Calculated properties

Within PBEsol, CdPtSn2O6 (space group Cmmm) (uniaxially strained by -1.5% along [001]) (remark: without LO-TO splitting) is found to have a highest zone-center phonon of 707 cm⁻¹.